DFT results

Formula & System & Theory & Remark & Total spin magnetisation in charge state +2 [Bohr magnetons] & Shortest Si···Si separation across the vacancy, charge state +2 [Å] \\
\hline
silicon vacancy near the interface between SiO$_2$ and Si$_{0.75}$Ge$_{0.25}$(001) strained to the Si lattice & 2.0 Å into the Si0.75Ge0.25 from interface 2, at a site bonded to 4 Si & HSE06 & one site in one model & 0.00 & 2.32 \\